Computed values

A vacancy of Si in diamond cubic Si in Fd-3m (charge -1, spin 1/2, about C2v symmetry, nucleus: Si with 4 Si at 2.36 to 2.38 Å, 4.05 Å from the atom with the most spin, mean of 2 alike) was studied in r2SCAN on HSE06 geometries (remark: not the lowest state that a search found; the ground state is unsure; rough, as it's sensitive to the k-mesh; the isotropic part lacks core polarization), where its A<sub>iso</sub>(²⁹Si) equals -25.6 MHz and its anisotropic HF interaction constant b for ²⁹Si (defined by A∥ = a + 2b) equals -3.88 MHz. an extra H atom in amorphous WN (mean over cells) was studied in r²SCAN (remark: not checked against measurements; a learned potential made the glass), where its zero-point correction to the solution energy at the most stable site (from H2 gas) equals 0.18 eV, its zero-point correction to the activation energy of permeation (from H2 gas) equals 0.03 eV and its zero-point correction to the activation energy of diffusion equals -0.14 eV.